[DFT (LDA)] AuCoS2 in P2/c, (010) facet, film thickness 9.9 Å (remark: doubtful: it includes the strain energy of another functional's geometry): surface energy = 0.96 J/m²
[DFT-r2SCAN] Cd3Zn2S3Te2 in I-4m2, (100) facet, film thickness 8.4 Å: surface energy = 0.33 J/m²
[DFT (LDA)] TiVSn in I4/mmm, (001) facet, film thickness 21.4 Å (remark: doubtful: it includes the strain energy of another functional's geometry): surface energy = 1.00 J/m²
[DFT-HSE06] MgGa2 in I4/mmm, (110) facet, film thickness 6.4 Å (remark: doubtful: it includes the strain energy of another functional's geometry): surface energy = 0.57 J/m²
[r²SCAN+SOC] BaGa2Si2 in Cmcm, (100) facet, film thickness 8.5 Å (remark: doubtful: it includes the strain energy of another functional's geometry): surface energy = 0.76 J/m²
[MACE-MPA-0 (machine-learned potential)] magnesium metastannate in R3c, (11-20) facet, film thickness 5.3 Å: surface energy = 1.35 J/m²
[PET-OMat-S (machine-learned potential)] YGe3 in Cmcm, (100) facet, film thickness 10.0 Å: surface energy = 1.02 J/m²
[SCAN+rVV10] KClF2 in R-3m, (11-20) facet, film thickness 6.5 Å (remark: doubtful: it includes the strain energy of another functional's geometry): surface energy = 0.22 J/m²
[DFT-HSE06] LaRuGe3 in I4mm, (100) surface, 6.6 Å film (remark: doubtful: it includes the strain energy of another functional's geometry): surface energy = 1.23 J/m²
[SevenNet-0 (machine-learned potential)] Ti4NO in I41md, (100) facet, film thickness 10.4 Å: surface energy = 1.84 J/m²
[DFT (LDA)] LuCo2Ge2 in I4/mmm, (100) facet, film thickness 3.9 Å (remark: doubtful: it includes the strain energy of another functional's geometry): surface energy = 1.90 J/m²
[SevenNet-l3i5 (machine-learned potential)] CoAu5 in P4/mmm, (101) facet, film thickness 11.1 Å: surface energy = 0.88 J/m²
[DFT-HSE06] titanium in P6/mmm, (10-11) facet, film thickness 11.4 Å (remark: doubtful: it includes the strain energy of another functional's geometry): surface energy = 2.30 J/m² [experiment: Ti (phase not stated): mean surface energy = 1.7 J/m² (high temperature, printed temperature unit doubtful)]
[r²SCAN+rVV10] RbMgCrBr6 in P312, (11-20) surface, 13.3 Å film (remark: doubtful: it includes the strain energy of another functional's geometry): surface energy = 0.30 J/m²
[r²SCAN+rVV10] Ni5Ga2Sb in I4/mmm, (100) facet, film thickness 9.3 Å: surface energy = 1.82 J/m²
[MACE-MPA-0 (machine-learned potential)] Cd4HgSeTe4 in Cm, (010) facet, film thickness 9.1 Å: surface energy = 0.15 J/m²
[DFT-r2SCAN] gallium tantalate in C2/m, (100) facet, film thickness 18.0 Å: surface energy = 1.93 J/m²
[DFT-PBEsol] CaSn2Se3 in C2/m, (010) facet, film thickness 12.7 Å: surface energy = 0.48 J/m²
[DFT-PBEsol] GdAl2Si2 in P-3m1, (11-20) facet, film thickness 6.3 Å: surface energy = 1.19 J/m²
[PET-MAD-S 1.6 (machine-learned potential)] IrRh2 in I41/amd, (001) facet, film thickness 17.1 Å: surface energy = 2.95 J/m²
[DFT-r2SCAN] La2H5 in I41/amd, (110) surface, 5.8 Å film (remark: doubtful: it includes the strain energy of another functional's geometry): surface energy = 0.89 J/m²
[MACE-MPA-0 (machine-learned potential)] Ga2AlN2As in Imm2, (100) facet, film thickness 5.1 Å: surface energy = 0.95 J/m²
[DFT-PBEsol] HgMgTe2 in R3m, (11-20) facet, film thickness 9.2 Å: surface energy = 0.26 J/m²
[DFT-PBEsol] PdNi3In6 in P3m1, (11-20) surface, 8.8 Å film: surface energy = 1.07 J/m²